Simulation summary

- In4Ga3AlAs8 (P-4m2): HSE theoretical band gap 0.86 eV